Calculated properties

We ran r2SCAN on the Y-Hf compound Y7Hf (Fm-3m) and found that its maximum local spin magnetic moment μ_spin within a sphere is 0.92 μ_B.

We ran r2SCAN on Sc6GeSi2Se3 (C2/m) and found that its C44 is 68.7 GPa, its C55 is 45.2 GPa, its C66 is 40.3 GPa, its C15 is 10.2 GPa, its C25 is -4.9 GPa and its C35 is -11.0 GPa.